1. the reaction CHCHCHCHCH* → CHCHCHCHC* + H* on Ir(111): harmonic transition-state theory on r2SCAN+rVV10//rev-vdW-DF2 (remark: the same calculation in rev-vdW-DF2 missed its lab check on barriers) log10 k_fwd (s⁻¹) at 200 °C 11.6, log10 k_fwd (s⁻¹) at 300 °C 11.9, log10 k_fwd (s⁻¹) at 400 °C 12.1, common logarithm of the rate constant of the back reaction in s⁻¹ per site, at 300 °C and unit coverages 7.4
2. bare (0001) face of ruthenium, reaction Hf(NO3)4 → HfN4O12* (with its ring open) at a full inhibitor layer of (dimethylamino)trimethylsilane (bound by SiMe3(NMe2) → SiC5H14N* + ½ H2; 1.9 per nm²), 1.57 nm² cell, gas at 10 Pa: transition-state theory on r2SCAN+rVV10 (remark: not checked against measurements; from a constrained structure, not a true saddle; other bonds change too; the adsorbed precursor is ionized, so this holds only at about one per cell; the inhibitors move aside, over an unknown barrier; the rate leaves out the wait in a deeper state, so may be far too fast; the top may be a constrained point on the way into the layer; with estimated vibrations) log10 of the net rate per site in s⁻¹ at 150 °C, ignoring competing reactions 4.1, log10 of the net rate per site in s⁻¹ at 250 °C, ignoring competing reactions 4.0, log10 of the net rate per site in s⁻¹ at 350 °C, ignoring competing reactions 4.0
3. gaseous TiCl3(OH), name: trichloro(hydroxo)titanium: ωB97M-V//ωB97X-D3(BJ) energy change of the cation on relaxation from the neutral geometry -0.61 eV, ΔE_relax (anion, neutral geometry → anion geometry) -0.66 eV
4. amorphous Si₃N₄ surface with 4.3 NH₂ nm⁻² and 4.3 NH nm⁻², tricarbonyl(trimethylenemethane)ruthenium adsorbed on a full inhibitor layer of 2,2,6,6-tetramethyl-3,5-heptanedione (enol) (bound by Hthd + NH2* → C11H19O2* + NH3; 1.7 per nm²), less one molecule per cell,, 1.16 nm² cell: rev-vdW-DF2//r2SCAN+rVV10 (remark: not checked against measurements; one patch of a glass that a learned potential made; the reference layer relaxed to a lower form; the slab has a lower form) E_ads of the molecule (negative = bound) -0.62 eV